Compound	Symmetry	Functional	Remark	E_f [eV atom⁻¹]
InGeTe3	P21/m	r2SCAN+D3(BJ)+SOC	doubtful: it includes the strain energy of another functional's geometry	-0.15